{"compound": "Ti3TeCl7", "space_group": "P3m1", "method": "HSE06 hybrid DFT", "computed smallest direct band-gap energy Eg,dir [eV]": 2.36, "computed band gap with SOC [eV]": 2.20}
{"compound": "Cs3Ca2Cl6", "space_group": "No. 139", "method": "r2SCAN+rVV10", "computed smallest direct band-gap energy Eg,dir [eV]": 1.31}
{"compound": "Ra4GdIr3O12", "space_group": "R-3m", "method": "HSE06 hybrid DFT", "computed smallest direct band-gap energy Eg,dir [eV]": 1.10}
{"compound": "SrPtIO6", "space_group": "P312", "method": "HSE06 hybrid DFT", "computed smallest direct band-gap energy Eg,dir [eV]": 1.38}
{"compound": "L21 Fe2TaAl", "method": "GW (G0W0@r2SCAN)", "computed smallest direct band-gap energy Eg,dir [eV]": 0.68, "Z factor at the valence band edge": 0.70, "computed band gap with SOC [eV]": 0.59, "computed direct band gap with SOC [eV]": 0.63}
{"compound": "Zr2Ni2InBi", "space_group": "I-42d", "method": "GW (G0W0@r2SCAN)", "computed smallest direct band-gap energy Eg,dir [eV]": 0.62, "computed band gap with SOC [eV]": 0.62, "computed direct band gap with SOC [eV]": 0.62}
{"compound": "LiCeI4", "space_group": "No. 10", "method": "HSE06 hybrid DFT", "computed smallest direct band-gap energy Eg,dir [eV]": 3.11}
{"compound": "monoclinic CuO", "space_group": "C2/c", "method": "HSE06 hybrid DFT", "computed smallest direct band-gap energy Eg,dir [eV]": 2.81}